At the GGA-PBE level, ordered Sr1.5Ca0.5PbTiO6 (space group P-4) (remark: doubtful: it includes the strain energy of another functional's geometry) shows a ΔH_f of -2.4 eV per atom.
At the r2SCAN+rVV10 level, BiThSe (space group P4/nmm) (remark: doubtful: it includes the strain energy of another functional's geometry) shows a ΔH_f of -1.3 eV per atom.
According to SCAN, B-Ta2O5 (remark: doubtful: it includes the strain energy of another functional's geometry) has a ΔH_f of -3.1 eV per atom. Experiment gives Ta2O5 (β) a formation enthalpy of -489 kcal/mol, or -3.029 eV/atom (powder, 298.15 K, combustion bomb calorimetry).
According to DFT-LDA, CdCl2-type NiI2 (space group R-3m) (remark: not the ground state; doubtful: it includes the strain energy of another functional's geometry) has a ΔH_f of -0.4 eV per atom. In experiments on it, the formation enthalpy is -86 kJ/mol (hexagonal).
According to PET-OMat-S (machine-learned potential), Al2Ni3Sb2 (space group Cm) has a ΔH_f of -0.3 eV per atom.
At the PET-OMat-S+D3(BJ) (machine-learned potential) level, In4Sb4SeSTe10 (space group P1) shows a ΔH_f of -0.2 eV per atom.
According to r2SCAN+D3(BJ), ordered NbWS2.5Se1.5 (space group Pm) has a ΔH_f of -1.0 eV per atom.
According to MACE-MPA-0 (machine-learned potential), an atomically thin sheet of ordered Zr0.5Ti0.5Te2 (space group P2/m) (1-layer) (remark: doubtful: it includes the strain energy of another functional's geometry) has a ΔH_f of -0.8 eV per atom.
According to rev-vdW-DF2, an atomically thin sheet of ordered Sn0.5Ge0.5Sb2Te4 (space group P2/m) (1-layer) has a ΔH_f of -0.1 eV per atom.
At the PET-OMat-S (machine-learned potential) level, an atomically thin sheet of ZnGe2SiTe2 (space group R3m) (1-layer) (remark: doubtful: it includes the strain energy of another functional's geometry) shows a ΔH_f of 0.0 eV per atom.
At the DFT-LDA level, Sc3CuS3Te2 (space group P-62m) (remark: doubtful: it includes the strain energy of another functional's geometry) shows a ΔH_f of -1.0 eV per atom.
At the BLYP level, Ta3Hf2C5 (space group R-3m) (remark: doubtful: it includes the strain energy of another functional's geometry) shows a ΔH_f of -0.9 eV per atom.